Calculated properties

SnTe8TiZr2 in P2/m, atomically thin sheet, 2-layer stack; r2SCAN+D3(BJ); mean nearest-neighbor separation: 2.829 Å; separation of the outermost nuclei along the surface normal: 10.37 Å; avg. interlayer spacing: 6.746 Å